a single Ir adatom at a close-packed step of V(110) | RPBE | step-foot site energy referenced to the terrace -0.489 eV
isolated Mn adatom at the B-type step (triangular microfacet) on Rh(111) | RPBE | step-foot site energy referenced to the terrace -0.621 eV